With PET-OMAD-S+D3(BJ) (machine-learned potential), we obtain for Sb2SnSe5 (No. 1) (remark: without LO-TO splitting) a maximum zone-center phonon frequency (no LO-TO splitting) of 245 cm-1.

With SevenNet-l3i5 (machine-learned potential), we obtain for CaLaPdZn2 (No. 44) (+2.4% equibiaxial strain in (100), other strain components zero) (remark: without LO-TO splitting) a maximum zone-center phonon frequency (no LO-TO splitting) of 193 cm-1.